Simulation summary

Q: What does DD-PBE0 on HSE06 geometries give for a C–S defect pair (C_N–S_N) in wurtzite AlN [P63mc, #186] (charge +1, spin 1/2, about Cs symmetry, nucleus: Al with 2 N at 1.84 Å, 1 C at 1.94 Å and 1 S at 2.30 Å, 1.94 Å from the atom with the most spin)?
A: The ²⁷Al quadrupolar coupling constant is 18.8 MHz and the spin density integrated over the atom's Voronoi cell is 0.037 electrons.